With HSE06 hybrid DFT, we obtain for PdCdTeO₆ (P3̄1c) a calculated bandgap of 3.33 eV.
With r2SCAN meta-GGA, we obtain for the Ba-Rh-Pd compound Ba₈RhPd₃ (C222) a calculated bandgap of 0.00 eV.